Simulation summary

* Mg₈Os₃SiH₁₈ [Cmmm], Li_{Mg}: r2SCAN, against HSE06's band edges dopant acceptor level above the valence-band top 0.12 eV, defect's deepest level, from the nearer band edge 0.12 eV
* Ba3Sc2O5Cl2 [I4/mmm]: HSE06 computed least direct gap 5.45 eV
* Ba₂Bi [I4/mmm]: r2SCAN+rVV10 net moment 0.00 μB/atom
* Ra₂Ba₂Pd₁₁Cd₂ [R3̄m]: r2SCAN density 9.29 g/cm³, cohesive energy 3.66 eV/atom, states at Fermi level 0.355 per eV per atom